Computed values

When H2 adsorbed on Mo(110) precovered with 1.7 (CH3)3CN per nm² (1.75 nm² cell) is calculated with r2SCAN+rVV10//rev-vdW-DF2 (remark: the same calculation in rev-vdW-DF2 missed its lab check on clean surfaces; it may split as it lands; the clean surface's cell may differ in width), the change in adsorption energy relative to the clean surface (positive = weaker binding) is 0.01 eV.

When adsorbed NH$_{2}$ on Ru(0001) (cyclopentadienyl precoverage 1.3 nm⁻²) (1.59 nm² surface supercell) is calculated with r2SCAN+rVV10//rev-vdW-DF2 (remark: the same calculation in rev-vdW-DF2 missed its lab check on clean surfaces; the clean surface's cell may differ in width), the change in adsorption energy relative to the clean surface (positive = weaker binding) is 0.05 eV.